Bi<sub>2</sub>Zn<sub>2</sub>Ba [I4/mmm], uniaxial [110] strain of +0.5% | r2SCAN meta-GGA (remark: doubtful: the k-mesh, or the interpolation on it, may be too coarse) | mean transverse strain: -0.238 %